Compound; Symmetry; Functional; ΔHf [eV per atom]; observed
SiO2; Ibam; MACE-MPA-0 (machine-learned potential); -2.97; SiO2 (phase not stated): formation enthalpy -910.7 kJ/mol, or -3.146 eV/atom (298 K)
HfZr3S3Se5; P3m1; HSE06+D3(BJ); -1.66; -
Y2RuMg; P4/mmm; DFT-HSE06; -0.38; -
TaNiCu2; P4/mmm; DFT-PBEsol; 0.07; -